Simulation summary

Formula, System, Theory, Remark, Outward normal displacement of In at t = 21.21 fs [Å], Outward normal displacement of In at t = 40.77 fs [Å], Outward normal displacement of In at t = 63.86 fs [Å], Outward normal displacement of In at t = 87.7 fs [Å], Outward normal displacement of In at t = 114.83 fs [Å], Outward normal displacement of In at t = 139.7 fs [Å]
bare In0.5Ga0.5As(110), "recoil ejection of In from the surface, kick 50° from the outward normal at a random open azimuth to the In atom, which has 3 In-As bonds to the surface and lies 0.71 Å below the highest atom, 1.46 nm² cell at 0 K, one trajectory after a recoil of 9.646 eV", r²SCAN molecular dynamics, "may be off, as the trajectory didn't conserve energy well", 0.54, 1.00, 1.51, 2.01, 2.55, 3.04